Ge–O bond cleavage in GeH<sub>3</sub>-OH by F⁻ in aqueous solution, 3 extra explicit H2O, [etchant] = 1 M, associative pathway by PBE0-D3(BJ)/SMD//B3LYP-D4 (remark: this method missed its lab check; the change with temperature is unreliable; rough, as its top isn't a saddle) => base-10 logarithm of the per-bond Eyring rate in s⁻¹ at 80 °C and an etchant concentration of 1 mol L⁻¹ -0.6
P substituting for Si at the Σ9 (221)[1-10] symmetric tilt grain boundary in fluorite CoSi2, one solute atom per 1.27 nm² by RPBE (remark: not checked against measurements) => solute binding energy at the most stable site relative to a substitutional site in bulk CoSi<sub>2</sub>, negative if bound -0.34 eV
zinc-blende GeSi, point defect Fe<sub>Si</sub> by DD-RSH-CAM (remark: less sure for a partly filled d or f shell; a charge may not be stable; this method missed its lab check) => (-/2-) charge transition level above the VBM 0.75 eV, (-/2-) charge transition level below the CBM 0.26 eV
monoclinic hafnium(IV) oxide (space group P2<sub>1</sub>/c, #14), point defect Mg<sub>Hf</sub>, BTE-RTA, T = 300 K, q = -2, n<sub>def</sub> = 1e20 cm⁻³, carrier-phonon scattering not included by HSE06 (partly with r2SCAN force constants) + T-matrix and Boltzmann transport (remark: the same calculation in r2SCAN missed its lab check on dopants that give free carriers; the defect's scattering is probably a little low; the host's anharmonic force constants fit less well than usual) => phonon frequency at 50% thermal conductivity accumulation 2.2 THz, phonon mean free path Λ corresponding to a normalized cumulative thermal conductivity of 50% 38 nm
H interstitial in amorphous In-Zn-O (In:Zn = 1:3), q = +1, hydroxyl with O–Zn = 1.97 Å and O–In = 2.10 Å, next O at 1.59 Å from H by r2SCAN (remark: a learned potential made the glass; this method's wavenumbers just missed their lab check) => harmonic O-H stretching frequency 2823 cm^-1, O–H bond length 1.011 Å, Bader charge of H 0.62 e
gas-phase dissociation V(O)Me → VMe + O by ωB97M-V//ωB97X-D3(BJ) (remark: not checked against measurements; unsure, as CCSD(T) disagrees) => bond cleavage energy at 0 K 6.24 eV
an isolated pair of neutral O and S atoms, lowest electronic state found, relative to the separate atoms by scalar-relativistic Hartree-Fock (remark: not checked against measurements) => E<sub>int</sub> at R = 0.8 Å 68.38 eV, E<sub>int</sub> at R = 0.9 Å 34.97 eV, E<sub>int</sub> at R = 1 Å 16.31 eV, E<sub>int</sub> at R = 1.1 Å 6.163 eV, E<sub>int</sub> at R = 1.2 Å 0.900 eV, E<sub>int</sub> at R = 1.3 Å -1.558 eV
β-Ga2O3 (C2/m) with F on 1.11% of the O sites (6.3×10²⁰ cm⁻³), periodic array of neutral dopants, site beside 3 Ga (1 of them tetrahedral), at the undoped r2SCAN lattice, site symmetry m, no spin-orbit coupling by TASK on r2SCAN geometries (remark: not checked against measurements; another form is close in energy, and other methods may prefer it) => E<sub>V</sub>(doped) − E<sub>V</sub>(undoped) with the host cores aligned -0.018 eV, VBM spectral weight 97 %, VBM weight on F 0.0 %, host-core-aligned shift of the conduction band minimum (CBM) with doping -0.072 eV, retained spectral weight at the conduction band minimum (CBM) 99 %, atom-projected weight of F at the conduction band edge E<sub>C</sub> 0.3 %
rutile-type TiO<sub>2</sub>(110) slab with 1.7 HCl per nm² adsorbed on its originally bare surface, simulation cell with a 1.15 nm² cross-section parallel to the surface by HSE06//r2SCAN+rVV10 (remark: sensitive to the slab's thickness) => ΔE<sub>vac</sub> vs. the unmodified surface (referenced to the potential deep in the slab) 0.23 eV
diamond cubic elemental silicon (space group Fd-3m, #227), point defect Zn<sub>i</sub> by HSE06 (remark: a lower state may be missing; a further charge may be stable; this method missed its lab check) => maximum stable charge state 2 e, lowest stable charge state q 0.00 e
PH<sub>3</sub> on TiN(111) with surface NH groups at full coverage in the next nitrogen lattice positions, not dissociated, surface concentration 1.08E14 cm-2 by RPA@PBEsol//r2SCAN+rVV10 (remark: not checked against measurements; an idealized termination) => adsorption energy (negative if bound) -0.16 eV
an adatom of O on free-standing monolayer 1T-ZrS2 by r2SCAN+rVV10 => q at E<sub>F</sub> = E<sub>VBM</sub> + E<sub>g</sub>/2 0.00 e
O<sub>2</sub> as a molecular interstitial in an amorphous oxide with cation composition In:Ga = 2:1, cavity-adjacent site, triplet η¹-O<sub>2</sub> on In when q = 0, r(In–O) = 2.62 Å, terminal O not metal-coordinated by HSE06 (remark: a learned potential made the glass; not checked against measurements, and a related check on crystals missed; one site in one model) => (0/2-) charge transition level below the CBM 0.38 eV, (0/-) charge transition level below the CBM 0.54 eV, (-/2-) charge transition level below the CBM 0.22 eV
thermal ALD of Mo on Mo(110) using MoOCl<sub>3</sub> and CH<sub>3</sub>OH, doses: 10 Pa for 2 s then 100 Pa for 10 s, with 5 s purges by a mean-field microkinetic model on optB88-vdW//rev-vdW-DF2 (worse than guessing on published processes) (remark: this model missed its lab check; saturation is unsure, as dense layers rebuild the surface; no growth of Mo; that may be false, as this functional puts deposition too far uphill) => net Mo growth per cycle at 200 °C 0.0057 atoms/nm², net Mo growth per cycle at 400 °C 0.11 atoms/nm²
pair of neutral Al and Mo atoms in vacuum, state: lowest found, energy reference: free atoms by scalar-relativistic Hartree-Fock (remark: not checked against measurements) => E<sub>int</sub> at R = 0.2 Å 10102.3 eV, E<sub>int</sub> at R = 0.25 Å 6202.3 eV, E<sub>int</sub> at R = 0.3 Å 4045.8 eV, E<sub>int</sub> at R = 0.35 Å 2790.8 eV, E<sub>int</sub> at R = 0.4 Å 2012.4 eV, E<sub>int</sub> at R = 0.45 Å 1475.8 eV
gas-phase reaction Al(NEtMe)3 + HF → AlF(NEtMe)2 + HNEtMe by ωB97M(2)//PBE0-D3(BJ) (remark: not checked against measurements) => reaction enthalpy change, ΔH<sub>rxn</sub> (298 K) -107.6 kJ/mol